Calculated properties

The (311) surface of α′-Ag3In (Pm-3m) (7.5 Å film) was studied in WC (remark: doubtful), where its density of states within about 0.2 eV of the Fermi level equals 0.370 states/eV per atom.
Within LDA, Hf3S4Te2 (C2/m) is found to have a density of states within about 0.2 eV of the Fermi level of 0.153 states/eV per atom.
Within r²SCAN, the (100) surface plane of CaRuP (#129) (12.1 Å thick film) is found to have a density of states within about 0.2 eV of the Fermi level of 0.618 states/eV per atom.
The (110) surface plane of Y₃Ru₂Au (#123) (12.0 Å thick film) was studied in MS0 (remark: doubtful), where its density of states within about 0.2 eV of the Fermi level equals 0.627 states/eV per atom.
Within HSE, the (11-20) surface of AuAgCuIn (P3m1) (4.5 Å film) (remark: doubtful) is found to have a density of states within about 0.2 eV of the Fermi level of 0.298 states/eV per atom.
The (010) surface of TaV5C6 (C2/m) (8.9 Å film) was studied in r2SCAN+D3(BJ), where its density of states within about 0.2 eV of the Fermi level equals 0.465 states/eV per atom.
Within r²SCAN, the (100) surface plane of SrAg₃Ga (#107) (9.4 Å thick film) (remark: doubtful) is found to have a density of states within about 0.2 eV of the Fermi level of 0.356 states/eV per atom.
The (100) surface plane of Zr₂TiGa₂ (#127) (7.0 Å thick film) was studied in GGA-PBEsol, where its density of states within about 0.2 eV of the Fermi level equals 1.031 states/eV per atom, its spin polarisation near the Fermi level equals 5.47 % and its largest spin moment on one atom equals 0.855 μB.